Within rev-vdW-DF2//r2SCAN+rVV10, the etch step (*Si)(*SiH)SiBr2 + Br2(g) → (*Si)SiBr3 + *SiHBr (Br2 breaking the Si-Si chain bond; once the site has reacted with 1 HBr) on Si(110), with one H on each top Si atom (1.25 nm² cell) (remark: not checked against measurements; a ligand bridges two atoms, which the equation doesn't show) is found to have an E_rxn (product minus isolated reactants) of -0.15 eV.